First-principles data

Calculations on hexagonal Mo6InRbSe6 in P-6 with DFT (r2SCAN) yield a modulus of elasticity in shear of 19 GPa and a Young's modulus E of 49 GPa.

With band alignment in G0W0 (on r2SCAN's bands), we obtain for the (01-18) surface plane of rhombohedral AlZnPSe in R3m an ionization energy (G0W0) of 6.82 eV and a G0W0 electron affinity of the most stable surface of 3.53 eV.

With r2SCAN+U, we obtain for the (110) surface plane of orthorhombic TiAlFeO5 in Cmc2_1 an anion-site hydrogen adsorption energy ΔE_ads of -0.94 eV.

With DFT (r2SCAN), we obtain for the (131) surface of Mg2Rh3In in Cmmm an E_surf of 1.68 J/m².

With r2SCAN+rVV10, we obtain for Cu2Ga2TeS3 in C2 a formation energy of -0.58 eV per atom.

With DFT (r2SCAN), we obtain for tetragonal Al4ZnCu15 in P4/mmm a mean atomic volume of 12.0 Å³ per atom.

With r2SCANh, we obtain for Cu16Cd7GeSi8Se24S8 in Cm a formation energy of -0.54 eV per atom.

Calculations on carbon on the oxygen site in monoclinic Nb2Ca2O7 in P2_1 with r2SCAN, against HSE06's band edges yield a photon energy ħω_max at the maximum of the defect emission band of 2.26 eV and a defect capture barrier E_b (classical) of 1.10 eV.